{"compound": "tetragonal rutile SnO2", "system": "substitutional F on the O site adjacent to substitutional In on the Sn site, charge +1, spin 1/2, about Cs symmetry, nucleus: Sn with 6 O at 2.01 to 2.18 Å, 2.18 Å from the atom with the most spin", "method": "DD-PBE0 on HSE06 geometries", "remark": "the isotropic part lacks core polarization", "¹¹⁹Sn isotropic hyperfine parameter [MHz]": 107, "anisotropic ¹¹⁹Sn hyperfine coupling constant b (A∥ = a + 2b) [MHz]": 5.54}